Calculated properties

Crystal; Symmetry; Theory; Remark; Absorption threshold for vertical transitions at α = 1 μm⁻¹ [eV]; Computed absorption onset energy minus bandgap [eV]; Absorption threshold for vertical transitions at α = 10 μm⁻¹ [eV]; α_dir(589 nm) [per μm]; η_max of an ideal 0.5 μm thick solar cell (direct transitions only) [%]
KLuGeS₄; P2₁; r2SCAN+rVV10 shifted to the HSE06 gap; -; 3.68; 0.16; 4.23; 0.00; 0.6
lithium samarium oxide (LiSmO₂); P2₁/c; r2SCAN shifted to the HSE06 gap; 4f levels left out; 5.77; 0.57; 6.22; 0.00; 0.0
K3HgZn2F9; P-3m1; r2SCAN shifted to the HSE06 gap; -; 5.27; 1.04; 6.39; 0.00; 0.0
Rb2OsO2Cl4; I4/mmm; r2SCAN+rVV10 shifted to the HSE06 gap; -; 4.54; 1.33; 4.67; 0.00; 0.3
SrZrGe₂O₇; C2; r2SCAN shifted to the HSE06 gap; -; 5.94; 0.13; 6.64; 0.00; 0.0
C₂H₂BrN₃; Pbca; r2SCAN+rVV10 shifted to the HSE06 gap; -; 5.94; 0.04; 6.14; 0.00; 0.0
Li2ZnGeSe4; Pc; r2SCAN shifted to the HSE06 gap; -; 3.01; 0.14; 3.29; 0.00; 4.4
MgPt(BO₃)₂; R3̄; r2SCAN shifted to the HSE06 gap; -; 4.29; 0.18; 4.44; 0.00; 0.0